Calculated properties

Hg4Cd3Se2Te5 (#160) was studied in DFT-LDA (remark: doubtful: it includes the strain energy of another functional's geometry), where its E_form equals -0.24 eV/atom.
ordered SrS0.25Se0.75 (#166) was studied in PET-MAD-S 1.6 (machine-learned potential), where its E_form equals -2.42 eV/atom.
Pt3Al (#140) was studied in WC, where its V/N equals 14.7 Å³/atom.
Within optB88-vdW, Ti3Si (#63) is found to have a calculated bandgap of 0.00 eV.
Within r2SCAN meta-GGA, Rb2I2BrCl (#2) (superlattice period 2 + 2) is found to have an E_form of -1.52 eV/atom.
RaAl2H6 (R3m) was studied in r2SCAN+SOC, where its calculated smallest valence-to-conduction band gap at the same k-point equals 2.429 eV.
W2Mo4RuRh (#47) was studied in PET-OMAD-S (machine-learned potential), where its K_0 equals 275 GPa.
Within optB86b-vdW, Mg6NiPtPd4 (#139) is found to have a calculated bandgap of 0.00 eV.
Within r2SCAN+rVV10, Ni3Zn3Ga (R-3m) (remark: doubtful) is found to have a density of electronic states g(E) within roughly 0.2 eV on either side of the Fermi level of 0.326 states/eV per atom.
1T-hafnium(IV) sulfide (-4.5% [11-20] uniaxial strain, lateral dimensions fixed) was studied in GW (G0W0@LDA), where its calculated bandgap equals 1.52 eV. In experiments on unstrained HfS2 (P-3m1), the band gap is 1.96 eV (indirect).
Al6P4AsSb (#156) was studied in r2SCAN meta-GGA, where its CBM effective mass equals 0.37 mₑ.
Within DD-r2SCANH, Mg3STe2 (#164) (under biaxial strain of +1% in the (10-10) plane) is found to have a calculated smallest valence-to-conduction band gap at the same k-point of 2.470 eV.
MgZr4Ag (#123) was studied in r2SCAN+SOC, where its E_form equals -0.05 eV/atom.
WO3 (tungstic oxide) (#60) was studied in M08-SO, where its calculated smallest valence-to-conduction band gap at the same k-point equals 5.827 eV. Experimentally, WO3 (P21/c) has a smallest direct gap of 3.5 eV (direct optical gap, photoelectrochemical).
Within HSE06 hybrid DFT, YTiN (#129) is found to have a density of electronic states g(E) within roughly 0.2 eV on either side of the Fermi level of 0.419 states/eV per atom, a G_VRH of 101.6 GPa, a Hill Young's modulus E_H of 247.3 GPa, a C11 of 244.6 GPa, a C12 of 88.16 GPa and a C13 of 89.15 GPa.
MnFeZnAl3 (#139) was studied in PET-OMat-S (machine-learned potential) (remark: doubtful: it relaxed to a cell whose proportions differ from the given one's by over 8%), where its K_0 equals 123 GPa.
Within DFT-LDA, BaMgIn2 (Fm-3m) is found to have a V/N of 27.6 Å³/atom.
Hf2Sn (I4/mmm) was studied in MACE-MPA-0 (machine-learned potential), where its C11 equals 99.31 GPa, its C12 equals 127.2 GPa, its C13 equals 89.60 GPa, its C33 equals 195.2 GPa and its C44 equals 74.77 GPa.
MgS (magnesium monosulfide) (#136) was studied in r2SCAN+D3(BJ), where its mean electronic dielectric constant ε_∞ equals 3.631, its mean long-wavelength refractive index equals 1.905 and its birefringence (n_e − n_o) equals -0.004. In the lab, MgS (Fm-3m) shows a refractive index of 2.268 (at 589 nm, 298 K). In the lab, MgS (rock-salt, Fm-3m) shows an electronic permittivity of 5.11.
Within DFT-LDA, W2O2ClF5 (#12) (remark: doubtful: it includes the strain energy of another functional's geometry) is found to have a ΔH_mix relative to WOF3 (Cmcm) and WOCl3 (Cmcm) of 60.09 meV/atom.
Within DFT (PBEsol), Ti2SnGeO8 (#65) is found to have a hole conductivity effective mass (directional harmonic mean) of 1.662 mₑ, a G_VRH of 108.8 GPa, a Hill Young's modulus E_H of 279.3 GPa, an isotropic Poisson ratio (VRH) of 0.283 and a polycrystalline P-wave velocity of 8.145 km s⁻¹.
Within OFR2, ZrCoNiSi2 (#119) (+2% [001] uniaxial strain, lateral dimensions fixed) is found to have a density of electronic states g(E) within roughly 0.2 eV on either side of the Fermi level of 0.530 states/eV per atom, a spin polarization near E_F of 13.06 %, a largest atomic spin magnetic moment of 0.631 μB, an elastic strain energy of 4.385 meV/atom and a tension-positive uniaxial stress of 5.938 GPa.
Within HSE06 hybrid DFT, MgBi2O6 (#136) (under biaxial strain of +1% in the (001) plane) is found to have a calculated smallest valence-to-conduction band gap at the same k-point of 1.180 eV, an elastic strain energy of 1.739 meV/atom and an average in-plane stress (σ_xx + σ_yy)/2 (tensile > 0) of 2.214 GPa. Experimentally, unstrained MgBi2O6 (P42/mnm) has an optical gap of 1.61 eV (diffuse reflectance).
Within evGW@r2SCAN, Tl2SCl4IBr (I4mm) (on the lattice of Cs2SCl4IBr) is found to have a calculated smallest valence-to-conduction band gap at the same k-point of 3.990 eV.
BaSr2NiO4 (#15) was studied in HSE06 hybrid DFT, where its theoretical density equals 5.475 g/cc, its mean nearest-neighbour distance equals 2.214 angstrom, its a-axis lattice constant equals 11.56 angstrom, its lattice constant b equals 7.644 angstrom, its lattice parameter c equals 6.768 angstrom and its lattice angle β of the conventional cell equals 118.0 degrees.
Within DFT (PBEsol), L12 CrNi3 (+1% strain applied along the [001] axis) (remark: without LO-TO splitting) is found to have an ω_max(Γ) of 287 cm-1.
Within PET-OMat-S (machine-learned potential), TiMo5 (#65) is found to have a V/N of 15.7 Å³/atom.
Within HSE06 hybrid DFT, TiNbMoZn (#99) (-1% strain applied along the [001] axis) is found to have a V/N of 15.9 Å³/atom.
ZnAl2B6 (#191) was studied in PET-OMat-S (machine-learned potential), where its G_VRH equals 78.73 GPa, its Hill Young's modulus E_H equals 205.8 GPa, its C11 equals 528.2 GPa, its C12 equals 113.3 GPa, its C13 equals -12.50 GPa and its C33 equals 409.6 GPa.
GaAlSe3 (#161) was studied in DFT (PBEsol) (remark: doubtful: the gap is so narrow that the bands may be inverted), where its CBM effective mass equals 0.05 mₑ.
BaCu2GaGe (#119) was studied in PET-MAD-S 1.6 (machine-learned potential), where its K_0 equals 48 GPa.
Within r2SCAN meta-GGA, GaAl2Sb3 (P3m1) (remark: without LO-TO splitting) is found to have an ω_max(Γ) of 328 cm-1.